{"formula": "Ca2SiO4", "sg": "P21/m", "xc": "r²SCAN with spin–orbit coupling", "spin-orbit-induced spin splitting in the valence band [meV]": 0.00, "valence-band spin-splitting strength αv [eV Å]": 0.00, "magnitude of the conduction-band spin splitting [meV]": 0.00, "SOC-induced spin-splitting parameter α (conduction band) [eV Å]": 0.00}
{"formula": "TlAg2SbCl6", "sg": "R-3", "xc": "r²SCAN with spin–orbit coupling", "spin-orbit-induced spin splitting in the valence band [meV]": 0.00, "valence-band spin-splitting strength αv [eV Å]": 0.00, "magnitude of the conduction-band spin splitting [meV]": 0.00, "SOC-induced spin-splitting parameter α (conduction band) [eV Å]": 0.00}
{"formula": "C4H14N2O6P2Zn2", "sg": "P2_1/c", "xc": "r²SCAN with spin–orbit coupling", "spin-orbit-induced spin splitting in the valence band [meV]": 0.00, "valence-band spin-splitting strength αv [eV Å]": 0.00, "magnitude of the conduction-band spin splitting [meV]": 0.00, "SOC-induced spin-splitting parameter α (conduction band) [eV Å]": 0.00}
{"formula": "TlGaZrCl6", "sg": "P-31c", "xc": "r²SCAN with spin–orbit coupling", "spin-orbit-induced spin splitting in the valence band [meV]": 0.00, "valence-band spin-splitting strength αv [eV Å]": 0.00, "magnitude of the conduction-band spin splitting [meV]": 0.00, "SOC-induced spin-splitting parameter α (conduction band) [eV Å]": 0.00}